Calculated properties

Ra2LaOsO6 (space group P63mc) by DFT-r2SCAN => magnetic moment 0.00 Bohr magnetons per atom
CsGaS2-mC16 (space group C2/c) by vdW-DF3-opt2 => magnetic moment 0.00 Bohr magnetons per atom